Compound; Space group; Method; Remark; Formation energy [eV per atom]
Ge3Si2C3; P3m1; r2SCAN meta-GGA; doubtful: it includes the strain energy of another functional's geometry; 0.4
Ni3Cu5; P2/m, no. 10; DFT (PBEsol); doubtful: it includes the strain energy of another functional's geometry; 0.0